| formula | case | functional | remark | mean length of the stretching bonds [Å] |
|---|---|---|---|---|
| β-Si3N4(0001) with surface densities of 6.0 nm⁻² for NH2 and 6.0 nm⁻² for NH | band of the Si-N stretch of NH2 bonded to Si (mixed with the motion of the slab's own bonds; one mode per cell) at the reacting site after the step N-HfCl2(NH2)* + NH3 → N-HfCl(NH2)2* + HCl (earlier: HfCl4 binds at N-H and loses Cl as HCl, then NH3 replaces the grafted group's Cl with NH2, releasing HCl), in-plane cell area of 1.5 nm² | PBEsol | the product may have lower forms | 1.740 |
| Q³ α-cristobalite SiO2(101) surface (4.9 SiOH nm⁻²) | band of the O-H stretch of weakly hydrogen-bonded OH bonded to Si (the higher in wavenumber of 2 such; 3 modes per cell) at the reacting site before the step O-H* + MoOCl4 → O-MoOCl3* + HCl, in-plane cell area of 1.6 nm² | PBEsol | - | 0.979 |